rMS-RPBEl predicts that ordered Hf$_{1.5}$Ti$_{0.5}$Ru (Amm2) (remark: doubtful: it includes the strain energy of another functional's geometry) has a formation energy per atom of -0.48 eV atom⁻¹.
SevenNet-0 (machine-learned potential) gives Sr$_{2}$ZrPbO$_{6}$ (I4/m) a lowest optical phonon frequency at Γ (imaginary shown as negative) of -113.1 cm⁻¹.
GGA-PBEsol gives AsGaO$_{2}$S (P4mm) a D$_{calc}$ of 4.926 g/cm^3, a mean nearest-neighbor separation of 2.049 angstrom, a lattice constant a of 3.596 angstrom, a unit-cell parameter c of 5.441 angstrom and a mean As-site bond distance (CN = 4) of 2.146 angstrom.
HSE gives Ni$_{5}$PdIn$_{9}$ (P31m) a computed VBM–CBM gap of 0.00 eV.
DFT-LDA predicts that ZrHf$_{2}$GeO$_{8}$ (Cm) (using the ZrTi$_{2}$GeO$_{8}$ cell parameters) has a computed lowest direct band-gap energy E$_{dir}$ of 4.245 eV.
SevenNet-0 (machine-learned potential) predicts that IrCo$_{2}$PdGa$_{4}$ (C2/m) (C2/m-type ordering) has a formation energy per atom of -0.36 eV atom⁻¹.
DFT-LDA predicts that Ti$_{2}$TaAl$_{3}$ (Cmmm) (-3.6% uniaxial strain parallel to [100]) has a density of states N(E) averaged over approximately E$_{F}$ ± 0.2 eV of 0.714 states/eV per atom.
r²SCAN gives BaTaNO$_{2}$ (P4/mmm) an elastic stiffness constant C$_{13}$ of 104.3 GPa, an elastic stiffness constant C$_{33}$ of 448.1 GPa, an elastic stiffness constant C$_{44}$ of 131.4 GPa, a ν$_{H}$ of 0.227, a speed of sound (longitudinal, polycrystalline) of 6.654 km s⁻¹ and a transverse acoustic velocity v$_{T}$ in polycrystalline form of 3.955 km s⁻¹.
PET-OMat-S (machine-learned potential) predicts that Mg$_{3}$STe$_{2}$ (Imm2) has a bulk modulus B$_{0}$ of 40 GPa.
HSE predicts that CuGa$_{2}$SbSe$_{2}$ (I$\bar{4}$m2) has a computed lowest direct band-gap energy E$_{dir}$ of 0.302 eV.
HSE gives BaGe$_{2}$As$_{2}$ (P4$_{2}$mc) ([001], [100] shear strain component = +4.5%) a mean nearest-neighbor separation of 2.612 angstrom, a min. Ge–1NN distance of 2.413 angstrom and a d$_{max}$ from Ge to its first coordination shell of 2.589 angstrom.
r²SCAN predicts that InAlBSb$_{3}$ (P1) (Cm-ordered, unlike-pair fraction 71%) has a density of states N(E) averaged over approximately E$_{F}$ ± 0.4 eV of 0.043 states/eV per atom.
evGW0@PBEsol gives Ca$_{2}$AlNS$_{2}$ (Cmc2$_{1}$) a computed VBM–CBM gap of 4.39 eV.
GGA-PBEsol gives LaPd$_{2}$ (Fd$\bar{3}$m) (remark: doubtful: two programs disagree under PBEsol) a density of states N(E) averaged over approximately E$_{F}$ ± 0.2 eV of 0.485 states/eV per atom.
MACE-MPA-0 (machine-learned potential) gives CoNi$_{2}$Sn$_{8}$ (P$\bar{1}$) a lowest optical phonon frequency at Γ (imaginary shown as negative) of 39.76 cm⁻¹.
HSE gives CdHfSiO5 (C2/c) a mean Cd-site bond distance (CN = 5) of 2.426 angstrom.
MACE-MPA-0 (machine-learned potential) gives Cu3BiTe4 (P-43m) a cell volume per atom of 29.5 A^3/atom.
HSE gives ordered MoTa$_{0.5}$Nb$_{0.5}$As$_{3}$ (Cm) (under 12 GPa pressure) a computed VBM–CBM gap of 0.00 eV.
PBEsol+DMFT predicts that Y$_{3}$CoC$_{4}$ (C2/m) has a largest persistent d-electron local moment in the paramagnet of 0.056 μB, a maximum short-time (τ = 0) d-shell moment of 1.384 μB and a quasiparticle mass renormalisation of 1.042.
GGA-PBEsol predicts that Ba2SnOS3 (Immm) (remark: doubtful) has a one-third of the trace of the high-frequency dielectric tensor of 6.625 and a n$_{∞}$ (orientational average) of 2.574.
HSE predicts that K4Pb4As2SbP (Cm) has a computed VBM–CBM gap of 0.68 eV.
HSE predicts that BaSrCdLaTe$_{4}$ (P2/m) has a computed VBM–CBM gap of 0.00 eV.
SCAN+rVV10 predicts that P (R-3m) (at 4 GPa) has a direction-averaged hole mass m$_{h}$ (harmonic mean) of 0.763 m0. In experiments on P (black phosphorus, Cmce) at ambient pressure, the hole mass is 0.436 m_e (single crystal, cyclotron mass, field perpendicular to ab plane, 10.4 meV, cyclotron resonance).
OFR2 gives CdSe$_{2}$ (Fm$\bar{3}$m) a density of states N(E) averaged over approximately E$_{F}$ ± 0.2 eV of 0.733 states/eV per atom and a ⟨v$_{F}$⟩ of 7.191 10⁵ m/s.